α-quartz GeO₂ (P3₁21), H–vacancy complex (Hᵢ–V_Ge), q = -3 by r2SCAN meta-GGA (remark: such values missed their lab check; an unsure alignment) -> Ge 2p BE shift vs. defect-free bulk in the initial-state approximation (single atom 3.4 Å from the defect centre, higher-valued of 2 environments at this distance) -1.76 eV, Ge 2p XPS binding energy shift from the pristine host (initial-state approximation, one atom 4.4 Å away from the defect center) -1.92 eV, Ge 2p XPS binding energy shift from the pristine host (initial-state approximation, one atom 4.5 Å away from the defect center) -1.94 eV, ΔE_B(O 1s) relative to the perfect crystal (initial state, mean of 2 atoms 4.5 Å from the defect centre) -2.01 eV, O 1s E_B(defective) − E_B(pristine), initial state only, single atom, 3rd highest value of 3 kinds of site at 4.8 Å from the defect centre -2.25 eV, oxygen 1s initial-state chemical shift in binding energy, referenced to the perfect lattice, for the atom with the 2nd highest value among 3 distinct kinds lying 4.8 Å from the centre of the defect -2.18 eV
diamond-cubic Ge (Fd3̄m), Si–Sb complex (Si_Ge–Sb_Ge), using measured cell parameters, net charge +1 by r2SCAN meta-GGA (remark: such values missed their lab check; one k-point can split like atoms by about 0.3 eV) -> ΔE_B(Ge 2p) relative to the perfect crystal (initial state, mean of 3 atoms 3.0 Å from the defect centre) 0.19 eV, ΔE_B(Ge 2p) relative to the perfect crystal (initial state, mean of 3 atoms 3.3 Å from the defect centre) 0.45 eV, ΔE_B(Ge 2p) relative to the perfect crystal (initial state, mean of 5 atoms 4.2 Å from the defect centre) 0.22 eV, ΔE_B(Ge 2p) relative to the perfect crystal (initial state, mean of 2 atoms 4.3 Å from the defect centre) 0.23 eV, ΔE_B(Ge 2p) relative to the perfect crystal (initial state, mean of 3 atoms 5.0 Å from the defect centre) 0.16 eV, ΔE_B(Ge 2p) relative to the perfect crystal (initial state, mean of 3 atoms 5.2 Å from the defect centre) 0.23 eV